HSE06 run on Na4NiO4Pt [#47], temperature: 300 finished: lattice thermal conductivity in its best direction at 300 K by the Boltzmann equation in HSE06 = 36.33 W/(m K), mean lattice thermal conductivity with one isotope of each element at 300 K by the Boltzmann equation in HSE06 = 16.06 W/(m K), share of the heat-carrying phonons' scattering that is by four-phonon collisions at 300 K by the Boltzmann equation in HSE06 = 11.7 %, free path beyond which half of the heat is carried at 300 K by the Boltzmann equation in HSE06 = 37.5 nm, lattice thermal conductivity along a at 300 K by the Boltzmann equation in HSE06 = 7.50 W/(m K), lattice thermal conductivity along b at 300 K by the Boltzmann equation in HSE06 = 36.33 W/(m K)
r²SCAN+U run on FeTi3Nb2O12 [Cmmm] finished: largest atomic moment = 3.42 μB, magnetisation = 0.00 T, lead of parallel spins over the best other order = -8 meV per magnetic atom
r²SCAN+rVV10 run on Nd3Th [Pm-3m] (remark: 4f moments left out) finished: net magnetic moment = 0.00 μB/atom
optB88-vdW run on GaS2SbSe [#36] finished: formation energy = -0.45 eV/atom